Calculated properties

r2SCAN run on ZrAs2 (I4/mcm) finished: modulus of elasticity in shear = 73 GPa, modulus of elasticity in tension = 181 GPa
r2SCAN+rVV10 run on K4HgCdTe2 (R-3m), (11-20) surface finished: surface energy σ = 0.30 J/m²
r2SCAN run on Sr9Bi3Ir8O36 (R3) finished: heat of formation = -1.63 eV/atom
r2SCAN run on Sc2B3C (Fmmm) finished: modulus of elasticity in shear = 220 GPa, modulus of elasticity in tension = 492 GPa